With r2SCAN+rVV10, we obtain for a surface Ru atom (bonded to H and 9 Ru; 1.2 Å below the adsorbate-free surface's top heavy atom) beside adsorbed atomic H on Ru(0001), with a quarter layer of O in hcp hollows (2×2) (coverage 0.99 per nm²) a bond length Ru-H of 1.87 Å, a shortest bond length Ru-Ru of 2.56 Å and a longest bond length Ru-Ru of 2.74 Å.

With r2SCAN+rVV10, we obtain for initially bare amorphous InGaZnO4, after adsorbing 6.0 HCl per nm² (1.16 nm² cell) (remark: a rebuilt layer, which a real surface needn't reach; one patch of a glass that a learned potential made) a mean Bader charge before the modification (surface O bonded to 1 H of the added atoms) of -1.23 e, a mean Bader charge after the modification (surface O bonded to 1 H of the added atoms) of -1.27 e, a mean length of the intact back bonds to Ga, In, Zn before the modification (surface O bonded to 1 H of the added atoms) of 1.914 Å and a mean length of the intact back bonds to Ga, In, Zn after the modification (surface O bonded to 1 H of the added atoms) of 2.001 Å.

With HSE, we obtain for F_{O} in rutile (TiO2) (charge 0, spin 1/2, about Cs symmetry, nucleus: O with 3 Ti at 1.88 to 2.02 Å, 2.02 Å from the atom with the most spin) a principal ¹⁷O hyperfine value (smallest in size) of 0.45 MHz, a principal ¹⁷O hyperfine value (middle in size) of 9.07 MHz, a principal ¹⁷O hyperfine value (largest in size) of 11.7 MHz and a core-polarization part of the isotropic ¹⁷O hyperfine coupling of -1.41 MHz.

Calculations on one molybdenum atom adsorbed on the bare (001) face of β-phase Mo2N with rev-vdW-DF2 (remark: the same calculation in r2SCAN+rVV10 missed its lab check on metal adatoms; one such structure, met by chance) yield an adsorption energy from the free atom, once it has entered or rearranged the surface of -5.340 eV.

Calculations on the isolated neutral B–Ir diatomic system (lowest state found, E(AB) − E(A) − E(B)) with scalar-relativistic PBE0 (remark: not checked against measurements; lacks spin-orbit coupling, which matters here) yield an interaction energy (1.3 Å apart) of 1.826 eV, an interaction energy (1.4 Å apart) of -1.787 eV and an interaction energy (1.5 Å apart) of -3.760 eV.

With ωB97M-V/SMD//B3LYP-D4, we obtain for the aqueous cleavage of the Si-F bond of Si(OH)3-F by water (helped by NH4⁺) (1 M etchant, 3 more waters treated explicitly, associative channel) (remark: this method missed its lab check; the change with temperature is unreliable) a Gibbs energy barrier at 80 °C (largest rise from the reactants or any minimum reached first) of 87.7 kJ/mol and a log10 of the Eyring rate per bond in s⁻¹ (80 °C, 1 mol/L of etchant) of -0.1.

Calculations on V3PN in Cmcm with RPBE + Boltzmann transport (remark: the same calculation in r2SCAN missed its lab check; the phonons aren't converged; the mean free path is too short for Boltzmann transport to be reliable) yield a phonon-limited resistivity at 295 K (along a) of 92.9 μΩ cm, a phonon-limited resistivity at 295 K (along b) of 139 μΩ cm, a phonon-limited resistivity at 295 K (along c) of 66.0 μΩ cm and a phonon-limited resistivity at 295 K (averaged over directions) of 90.6 μΩ cm.

With r2SCAN+rVV10//rev-vdW-DF2, we obtain for cyclo[C(C)CHCHCHCH](ads) + O(ads) → cyclo[C(C)CCHCHCH](ads) + OH(ads) on Ir(111) (remark: not checked against measurements) a reaction energy (each species adsorbed separately) of 0.63 eV.

Calculations on a shorted FeCAP made of (111)-oriented Pca21 Hf0.5Zr0.5O2 and Ru(0001) electrodes (6 cation layers, ordered alloy, hcp Ru strained to match the film, abrupt interfaces, single domain, P referenced to cubic fluorite, 1/2 extra O per outermost cation at the top interface, P pointing away from that interface) with PBEsol on r2SCAN+rVV10 geometries (remark: not checked against measurements) yield a shift of the top interface's electron barrier from the stoichiometric interface's of 0.44 eV.

With r2SCAN+rVV10, we obtain for the Cr_Mo-V_S defect pair in a free-standing 2H-MoS2 monolayer (remark: not checked against measurements) a formation energy when neutral (from bcc Cr, bcc Mo and α-S) of 3.81 eV.

Calculations on SiH2 on hydroxylated monoclinic HfO2(-111) with 2.3 terminal and 2.3 bridging OH per nm² (molecular adsorption, coverage 0.76 nm⁻²) with r2SCAN+rVV10 yield a deformation energy of the surface of 0.91 eV, a deformation energy of the adsorbate of 0.10 eV, an interaction energy of the deformed adsorbate and surface of -3.66 eV, a nonlocal dispersion term of the adsorption energy of -0.18 eV, a zero-point energy change on adsorption of 0.17 eV and a highest harmonic wavenumber of the adsorbate of 2123 cm-1.

Calculations on the gas-phase dissociative ionization e⁻ + SnF(OH)2 → SnF(OH)⁺ + OH + 2 e⁻ with r2SCAN-D4//ωB97X-D3(BJ) (remark: not checked against measurements) yield a thermochemical threshold energy at 0 K of 11.82 eV.

With r2SCAN-D4//ωB97X-D3(BJ), we obtain for the gas-phase dissociative ionization e⁻ + Ga(C5Me5) → Ga⁺ + C5Me5 + 2 e⁻ (remark: not checked against measurements) a thermochemical threshold energy at 0 K of 9.44 eV.

Calculations on Re_{Ga} in hexagonal GaN (total magnetic moment 1 μB for q = +1 and 0 μB for q = 0) with HSE yield a mass-weighted displacement ΔQ between the charge states (+1/0) of 1.65 amu^½ Å and a largest displacement of an atom between the charge states (+1/0) of 0.09 Å.

With rev-vdW-DF2, we obtain for the band of the Mo-O stretch of O bonded to Mo (one mode per cell) at the reacting site after the step MoO2Cl2 → MoO2Cl* + Cl* on bare AlN(10-10) (simulation cell of 0.9 nm²) (remark: the product may have lower forms) a harmonic wavenumber of 989 cm-1.

With HSE06//r2SCAN+rVV10, we obtain for the reaction 1/2 Br2(g) → Br(surface) on Br/Ge(100), coverage 3.1 Br nm⁻², adsorbed on the clean p(2×2) buckled-dimer reconstruction (cell area 1.28 nm²) (remark: r2SCAN+rVV10 missed its lab check on metals) a mean reaction energy (from zero up to this coverage) of -1.82 eV and a mean reaction energy (from 1.6 per nm² up to this coverage) of -1.80 eV.